Simulation summary

Calculations on CdCoO2 (space group P-4m2) (+0.5% uniaxial strain along [110]) with PBEsol (remark: doubtful) yield a density of states within about 0.4 eV of the Fermi level of 0.501 states/eV per atom.
Calculations on TiTaNbCo9 (space group Amm2) (+1% uniaxial strain along [100]) with PBE (remark: doubtful) yield a density of states within about 0.4 eV of the Fermi level of 1.125 states/eV per atom, a spin polarisation near the Fermi level of -29.75 %, a largest spin moment on one atom of 0.675 μB and an energy relative to the unstrained cell of 0.579 meV/atom.